Simulation summary

crystal & space group & system & theory & result \\
\hline
Ta2RhAuCo2Cd2 & P-4m2 & +2% biaxial strain in the (110) plane & GGA-PBEsol & lattice constant a 4.124 Å; lattice constant c 14.65 Å; density 13.40 g/cm³; mean distance to the nearest neighbour 2.711 Å; shortest distance from Co to its first shell of neighbours 2.638 Å; longest distance from Co to its first shell of neighbours 2.969 Å \\
Hg5S2Te3 & I-4m2 & - & PET-OMat-S (machine-learned potential) & energy of formation -0.12 eV per atom \\
BaMoS3 & Pm-3m & - & HSE12 & density of states within about 0.2 eV of the Fermi level 0.399 states/eV per atom \\
LaCu2Ga & P63/mmc & - & mBEEF & energy of formation -0.40 eV per atom \\